Simulation summary

PBEsol ΔSCF on r2SCAN+rVV10 geometries run on Al2O3 (amorphous, 7.2 surface OH per nm²), O atom (bonded to H and C, and to Al of the surface) of intact adsorbed iPrOH, at a coverage of 0.90/nm² (remark: one small patch, and a learned potential made the glass; the surface is metastable, as it has a lower form) finished: core-level O 1s binding energy (from the vacuum level of the adsorbate-free surface, calibrated to one measured line) = 539.42 eV, core-level O 1s binding-energy shift (relative to the substrate's own line) = 3.38 eV
r2SCAN ΔSCF on r2SCAN+rVV10 geometries run on Mo(110) surface with a 1/2 ML (2×1) oxygen overlayer in threefold sites, surface O atom (bonded to 3 Mo, and to Mo of the adsorbate; level with the adsorbate-free surface's top heavy atom; one of 2 alike) beside reacted MoOCl4 (split into Cl3MoO (on Mo and O) and Cl (on Mo)), at a coverage of 0.89/nm² (remark: its lab check passed, but had no case like this; other products may be lower) finished: core-level O 1s binding energy (from the Fermi level, calibrated to one measured line) = 530.35 eV